LAK on r²SCAN geometries run on amorphous InGaZnO₄ quenched at 270 K/ps, O atom (bonded to 1 In and 3 Zn; to 1 In, 1 Ga and 2 Zn without the defect; 2.29 Å from the defect) at an O vacancy (charge 0; the missing O was bonded to 1 In, 1 Ga and 2 Zn; nearest metals Zn at 1.7 Å, Zn at 1.7 Å, Ga at 1.7 Å, In at 2.4 Å and In at 3.4 Å) (remark: such values missed their lab check; a learned potential made the glass; includes a lasting rearrangement of the glass) finished: quadrupole coupling C_Q of ¹⁷O = 3.36 MHz
PBE0-D3(BJ)//ωB97X-D3(BJ) run on post-reaction complex for the gas-phase ligand metathesis MoF₅ + Zn(C₂H₅)₂ → Mo(C₂H₅)F₄ + Zn(C₂H₅)F, in the doublet electronic state (remark: not checked against measurements) finished: enthalpy at 298 K relative to the separated reactants = -144.1 kJ/mol
rev-vdW-DF2 run on reaction Ru(C2H5)Cp(CO)2* → Ru(C2H4)Cp(CO)2* + H* on Ru(0001) precovered with 10.1 O per nm², surface cell area 1.59 nm² finished: C-H distance in the transition state (breaking bond) = 1.59 Å, magnitude of the transition state's imaginary frequency (rigid slab) = 493 cm-1, net Bader charge on the adsorbate in the transition state = 0.68 e, zero-point correction to the forward barrier = -0.11 eV
rev-vdW-DF2 run on bilayer of WSSe (S-W-Se from the bottom) in AbA CbC stacking, stacking order: bottom → top, anions: uppercase (remark: not checked against measurements) finished: electrostatic potential step (vacuum above minus below) = 1350.2 mV, interlayer shear mode of rigid layers = 11.3 cm-1, interlayer breathing mode of rigid layers = 25.2 cm-1
r²SCAN ΔSCF run on monoclinic HfO2 (P21/c), Al on Hf's site next to interstitial F, charge -2, on the O site with 3 Hf at 2.04 to 2.14 Å, atom: O with 1 Al at 1.83 Å, 2 Hf at 2.06 to 2.07 Å and 1 F at 2.37 Å, 1.8 Å from the defect (remark: such values missed their lab check) finished: core-level O 1s binding-energy shift (relative to the same site in the perfect crystal) = -0.43 eV, core-level O 1s binding-energy shift (relative to the mean over O's sites in the perfect crystal) = -0.67 eV, initial-state part of the O 1s shift (relative to the same site in the perfect crystal) = -0.67 eV, final-state (screening) part of the O 1s shift (relative to the same site in the perfect crystal) = 0.24 eV
r²SCAN-D4/SMD//B3LYP-D4 with 12 explicit outer waters run on ligand-exchange equilibrium [Co(H₂O)₆]²⁺ + C₂H₇NO ⇌ [Co(C₂H₇NO)(H₂O)₄]²⁺ + 2 H₂O in water, ligand, in any protonation state: ethanolamine (remark: the same calculation in ωB97M-V/SMD missed its lab check; the method's mean absolute error on like measurements is 1.9 log units) finished: log10 of the binding constant at 25 °C = 4.0
ωB97M-V//ωB97X-D3(BJ) run on gas-phase ion-pair formation e⁻ + PH(tBu) → P(tBu)⁺ (rearranged) + H⁻ + e⁻ (remark: not checked against measurements) finished: thermochemical threshold energy at 0 K = 9.49 eV
HSE06 ΔSCF on r²SCAN+rVV10 geometries run on (2×1)-reconstructed Si₀.₅Ge₀.₅(100) with each dimer atom capped by a single H, O atom (in C3H7O; bonded to C, and to Si of the surface) of reacted acetone (turned into C3H7O (with H from the slab, on Si)), adsorbed at an areal density of 0.82/nm² (remark: one random arrangement of the alloy; other products may be lower) finished: core-level O 1s binding energy (from the vacuum level of the adsorbate-free surface, calibrated to one measured line) = 536.03 eV